{"compound": "Ni7IrGeSi7", "space_group": "#6", "method": "r2SCAN+rVV10", "near-Fermi-level density of states (DOS, window half-width ≈ 0.4 eV) [states/eV per atom]": 0.262}
{"compound": "Ga4RhRu2Sc", "space_group": "#166", "system": "silicon at the gallium position (SiGa) (next to 6 Ga, 3 Rh, 4 Ru and 1 Sc), 1 in every 16 substituted", "method": "r²SCAN", "near-Fermi-level density of states (DOS, window half-width ≈ 0.4 eV) [states/eV per atom]": 0.322}
{"compound": "Cu7P", "space_group": "#225", "method": "WC", "near-Fermi-level density of states (DOS, window half-width ≈ 0.4 eV) [states/eV per atom]": 0.284}
{"compound": "Zr2HfN", "space_group": "#12", "method": "PBEsol", "near-Fermi-level density of states (DOS, window half-width ≈ 0.4 eV) [states/eV per atom]": 0.593}
{"compound": "Sn7GaSi6Ge10", "space_group": "#1", "system": "pair in the far arrangement", "method": "SOGGA", "remark": "doubtful", "near-Fermi-level density of states (DOS, window half-width ≈ 0.4 eV) [states/eV per atom]": 0.126}
{"compound": "GaNi3Ca2Si4", "space_group": "#115", "system": "hafnium at the calcium position (HfCa), 1 in every 8 substituted", "method": "HSE06", "near-Fermi-level density of states (DOS, window half-width ≈ 0.4 eV) [states/eV per atom]": 0.274}
{"compound": "Hf4C2AsS", "space_group": "#187", "system": "antimony at the arsenic position (SbAs), 1 in every 4 substituted", "method": "HSE06", "near-Fermi-level density of states (DOS, window half-width ≈ 0.4 eV) [states/eV per atom]": 0.255}
{"compound": "Mn2Co3Ga", "space_group": "P-3m1", "method": "SOGGA", "near-Fermi-level density of states (DOS, window half-width ≈ 0.4 eV) [states/eV per atom]": 0.721, "spin polarization around the Fermi energy [%]": 70.22, "highest spin magnetic moment among all atomic sites [μB]": 2.655}
{"compound": "Ru6WTi5", "space_group": "#71", "method": "r²SCAN", "near-Fermi-level density of states (DOS, window half-width ≈ 0.4 eV) [states/eV per atom]": 0.685}
{"compound": "SrMgRh2Ge2", "space_group": "P4mm", "system": "Sn substituting for Ge (site 1 of 2), 1 in 8", "method": "HSE06", "near-Fermi-level density of states (DOS, window half-width ≈ 0.4 eV) [states/eV per atom]": 0.307}
{"compound": "Sc5BiTe4", "space_group": "C2/m", "system": "Se substituting for Te (site 1 of 2), 1 in 12", "method": "r²SCAN", "near-Fermi-level density of states (DOS, window half-width ≈ 0.4 eV) [states/eV per atom]": 0.643}
{"compound": "MgLaRhGe2", "space_group": "I-4m2", "system": "Ba substituting for La, 1 in 5", "method": "optB88-vdW", "near-Fermi-level density of states (DOS, window half-width ≈ 0.4 eV) [states/eV per atom]": 0.588}